{"compound": "Ni₂B in contact with AlGaAs₂(110)", "method": "DFT-r2SCAN", "interface energy [J/m²]": 1.19}
{"compound": "crystalline W₃YN₄/a-HfSiO₄, with 7 O/nm² at the interface", "method": "r2SCAN with HSE06 band edges", "remark": "a learned potential made the glass; doubtful", "hole barrier [eV]": 3.96}